Simulation summary

Within HSE06, silver calcium yttrium fluoride (AgCaYF₆) (P3) is found to have a theoretical smallest valence-to-conduction band gap at the same k-point of 5.717 eV. Within HSE06+BSE, beryllium cadmium zinc sulfide (BeCdZn₂S₄) (R3m) (+3% (0001) biaxial strain) is found to have a refractive index at λ = 589 nm from the Bethe–Salpeter equation of 2.536. WMoIrPt intermetallic (Pmmm) was studied in PBEsol, where its cell volume per atom equals 15 A^3/atom. Ti2Pd3Ag (P4mm) was studied in MACE-MPA-0 (machine-learned potential), where its ΔE_f equals -0.5 eV per atom. Within mBEEF, MgCdZn2O4 (P-42m) is found to have a cell volume per atom of 13 A^3/atom. Ta₅Pb intermetallic (Cmmm) was studied in LDA, where its DOS within ~0.2 eV of E_F equals 0.764 states/eV per atom. Within PET-MAD-S 1.6 (machine-learned potential), KHBr₂ (I4/mcm) is found to have a ΔE_f of -1.2 eV per atom. Within HSE06, InAl₃N₃Sb (Pm) is found to have a DOS within ~0.2 eV of E_F of 0.116 states/eV per atom. Hg₂Zn₅S₄Se₃ (R3m) was studied in PBEsol, where its elastic stiffness constant C44 equals 21.10 GPa, its Poisson's ratio (Voigt–Reuss–Hill average) equals 0.333, its longitudinal wave speed c_L in a polycrystal equals 4.095 km/s, its v_t (polycrystal) equals 2.049 km/s and its Debye temperature from elastic constants equals 243.5 K. strontium aluminum silicide (SrAlSi) (I4₁md) was studied in r²SCAN, where its ΔE_f equals -0.4 eV per atom. ordered Cu₃In₀.₅Ga₀.₅ (P6̄m2) was studied in r²SCAN, where its ρ_ph(300 K) in the ab plane equals 6.399 uOhm cm, its ρ_ph(300 K) along c equals 4.585 uOhm cm, its electron-phonon coupling parameter equals 0.322 and its electron mean free path λ (300 K) equals 15.21 nm. MgGa₂GeN₄ (I4̄2m) (-1.5% axial strain along [001] at fixed cross-section) was studied in PBEsol, where its energy relative to the unstrained structure equals 1.970 meV atom⁻¹ and its longitudinal stress in uniaxial tension (+) or compression (−) equals -3.452 GPa. Within PBEsol, SrMgAu₂In₂ intermetallic (P3̄m1) is found to have a compression modulus of 59 GPa. Within r2SCAN+SOC, molybdic oxide (P6₃) (-1.2% (101̄0) biaxial strain) is found to have an energy relative to the unstrained structure of 2.117 meV atom⁻¹ and an average in-plane stress (σ_xx + σ_yy)/2 (tensile > 0) of -2.352 GPa. V₃Co₆ZnGa₂ intermetallic (Immm) was studied in PBEsol, where its ΔE_f equals -0.3 eV per atom. Within HSEsol, Al₂In₂PAsSb₂ (Fmm2) is found to have a theoretical smallest valence-to-conduction band gap at the same k-point of 0.915 eV. ordered CdS₀.₇₅Te₀.₂₅ (Amm2) was studied in PBEsol (remark: without LO-TO splitting), where its top zone-centre optical mode equals 276 cm-1. In₃AlN₃As (Cm) was studied in PBEsol (remark: without LO-TO splitting), where its top zone-centre optical mode equals 635 cm-1. Within BEEF-vdW, Ir₂Cd₃ intermetallic (P3̄m1) (cell parameters taken from Ir₂In₃) (remark: without LO-TO splitting) is found to have a top zone-centre optical mode of 205 cm-1. Within r²SCAN, magnesium mercury zinc selenide (MgHgZnSe₃) (Cm) (remark: without LO-TO splitting) is found to have a top zone-centre optical mode of 287 cm-1. Within PBEsol, yttrium scandium gallium nitride (YSc₄GaN₆) (Pmmm) is found to have a compression modulus of 202 GPa. Within TASK, potassium copper iridium hydride (K₂CuIrH₆) (P3̄m1) (-0.5% (0001) biaxial strain) is found to have a theoretical band-gap energy of 2.8 eV. Zn₄As₂IBr (I4̄) was studied in r2SCAN+D3(BJ), where its ΔE_f equals -0.5 eV per atom. scandium indium yttrium nitride (Sc₂InYN₄) (P4mm) was studied in PET-OMAD-S+D3(BJ) (machine-learned potential), where its cell volume per atom equals 12 A^3/atom. Within TM, Cs2NaGaBr6 (Fm-3m) is found to have a cell volume per atom of 32 A^3/atom. La₄N₂S₃ (C2/c) (-3% strain applied along the [010] axis) was studied in r²SCAN, where its min. optical phonon freq. at Γ (imag. as negative) equals 68.21 cm-1, its mean clamped-ion dielectric constant equals 6.307 and its directionally averaged long-wavelength refractive index equals 2.511. ScIn₃O₄Cl₂Br₂ (Fmm2) was studied in rVV10, where its cell volume per atom equals 21 A^3/atom. zirconium sulfide (Zr₂S) (Cmcm) was studied in HSE06, where its cell volume per atom equals 20 A^3/atom. Within HSE06, InGa₃N₂As₂ (P3m1) is found to have a ΔE_f of 0.0 eV per atom. Al₃N₂P (I4̄m2) was studied in N12, where its Debye temperature from elastic constants equals 694.6 K. calcium mercury fluoride (Ca₂HgF₆) (Immm) was studied in GLLB-SC, where its hole eff. mass (directional harmonic avg.) equals 2.421 m0. Ag₂CoSn intermetallic (P6₃/mmc) (cell parameters taken from Mg₂CoSn) was studied in PBEsol (remark: without LO-TO splitting), where its top zone-centre optical mode equals 220 cm-1.